Task: estimate the HSE12s result for Sn2AuSrSi (I4mm, #107).
Answer: DOS near E_F (about ±0.2 eV) 0.221 states/eV per atom

Q: What does HSE06 give for Ta3Nb2W (Cmmm)?
A: The formation enthalpy is -0.03 eV atom⁻¹.

Q: What does r2SCAN give for CdRbSbBr3Cl3 (P1, #1) (-1.6% uniaxial strain along [100])?
A: The longest center-to-vertex distance in the Sb coordination polyhedron is 2.846 Å and the average transverse strain is 0.692 %.

Task: estimate the r2SCAN result for Pd9AlIn2 (Immm).
Answer: a-axis lattice constant 4.130 Å, b-axis length 7.300 Å, lattice parameter c 12.36 Å, density 10.83 g/cm³, ⟨d_NN⟩ 2.694 Å and minimum first-shell distance around In 2.799 Å

Task: estimate the HSE06 result for CuRuZr4 (Cmmm, #65) (+1% biaxial strain in the (100) plane).
Answer: lowest ω_opt(Γ) (< 0 if imaginary) 104.2 cm-1

Task: estimate the PBEsol result for Au3Mg2Sb (P-3m1, #164) (on the lattice of Mg2Ir3Sb).
Answer: ρλ figure of merit for c-axis transport 11.37 10⁻¹⁶ Ω m²

Q: What does PBEsol give for SnPbK2Sb2 (P3m1, #156) (on the lattice of K2PbSnAs2) (remark: without LO-TO splitting)?
A: The top zone-centre optical mode is 195 cm-1.

Q: What does PBEsol give for Mn2La2O3S2 (I4/mmm, #139) (on the lattice of La2Fe2O3S2)?
A: The DOS near E_F (about ±0.2 eV) is 0.430 states/eV per atom, the spin polarisation near the Fermi level is -9.19 % and the highest spin moment of any atom is 3.105 μ_B.

Q: What does PET-OMat-S (machine-learned potential) give for PtIrMo4Nb2 (Pmmm, #47)?
A: The Voigt–Reuss–Hill shear modulus is 77.63 GPa, the E_VRH is 210.0 GPa, the ν_VRH is 0.353, the longitudinal acoustic velocity (polycrystalline average) is 5.274 km s⁻¹, the transverse wave speed c_T in a polycrystalline solid is 2.515 km s⁻¹ and the Debye temperature from elastic constants is 333.0 K.

Task: estimate the rSCAN result for LiHfRhSi (F-43m).
Answer: theoretical direct gap E_g,dir 2.217 eV

Q: What does r²SCAN-L give for RhAuS2 (R-3m, #166)?
A: The formation enthalpy is -0.49 eV atom⁻¹.

Task: estimate the HSE06 result for CdZnBe2Se4 (I-4, #82) (remark: without LO-TO splitting).
Answer: top zone-centre optical mode 509 cm-1